UFe6Ge6 (P6/mmm), Si substituting for Ge (site 3 of 3), 16.7% Si
functional: PBEsol+SOC
DOS within ~0.4 eV of EF: 1.281 states/eV per atom
net magnetic moment of the simulation cell (spin only): 8.031 Bohr magnetons
largest single-site spin moment (m_max): 1.352 Bohr magnetons
largest magnitude of the atomic orbital moment μL: 0.498 Bohr magnetons

SiGe(001) surface (C2/m), 20.1 Å film, hydrogen-capped
functional: GGA-PBEsol
remark: doubtful: the cell's symmetry or starting geometry may have kept it from a lower structure
valence band maximum below the vacuum level: 4.5 eV

Au2Cu3InSn6 (R-3)
functional: HSE06 hybrid DFT
DOS within ~0.4 eV of EF: 0.329 states/eV per atom

Ca2SnO4 (Pbam), Ga substituting for Sn, 1 in 8
functional: r2SCAN meta-GGA
calculated largest Eg near the Fermi energy: 3.477 eV
calculated HOMO-LUMO gap: 0.000 eV
observed: undoped Ca2SnO4 (Pbam): band gap = 5.05 eV